Calculated properties

At the r²SCAN level, Ba<sub>4</sub>Zr<sub>3</sub>PbO<sub>12</sub> [Im-3m, No. 229] (-1.6% uniaxial strain parallel to [111]) shows a total energy per atom referenced to zero strain of 2.632 meV atom⁻¹ and a tension-positive uniaxial stress of -3.514 GPa.
According to PBEsol+D3(BJ), CdTe (uniaxially strained by +3% along [001], zero transverse strain) has a total energy per atom referenced to zero strain of 3.445 meV atom⁻¹ and a tension-positive uniaxial stress of 1.680 GPa.
At the r2SCAN+SOC level, Mo<sub>3</sub>WO<sub>12</sub> [P1, No. 1] (-1.5% equibiaxial strain in (001)) shows a total energy per atom referenced to zero strain of 1.704 meV atom⁻¹ and an average in-plane stress (σ<sub>xx</sub> + σ<sub>yy</sub>)/2 (tensile > 0) of -1.481 GPa.
At the LDA level, Ga<sub>2</sub>AsSb [P3m1, No. 156] (+1.2% uniaxial strain parallel to [11-20]) shows a total energy per atom referenced to zero strain of 0.981 meV atom⁻¹ and a tension-positive uniaxial stress of 1.099 GPa.
At the r2SCAN+D3(BJ) level, Bi2O2Se [I4/mmm] (+1% uniaxial strain along [100], other dimensions held) shows a total energy per atom referenced to zero strain of 0.963 meV atom⁻¹ and a tension-positive uniaxial stress of 1.682 GPa.
According to r²SCAN, Pd2In3 [P-3m1] (+2.4% uniaxial strain along [0001]) (remark: doubtful) has a total energy per atom referenced to zero strain of 4.347 meV atom⁻¹.
According to PBEsol, K<sub>2</sub>YBiS<sub>4</sub> [P2/m, No. 10] (+2.25% uniaxial strain parallel to [100]) has a total energy per atom referenced to zero strain of 2.947 meV atom⁻¹ and a tension-positive uniaxial stress of 1.639 GPa.
According to LDA, AgNCO [P21/m] (+2% biaxial strain in the (001) plane) has a total energy per atom referenced to zero strain of 0.745 meV atom⁻¹ and an average in-plane stress (σ<sub>xx</sub> + σ<sub>yy</sub>)/2 (tensile > 0) of 0.613 GPa.